Calculated properties

Q: What does TM give for Hf2NbWC3 [P-1] (remark: doubtful: it includes the strain energy of another functional's geometry)?
A: The ΔH_f is -0.76 eV atom⁻¹.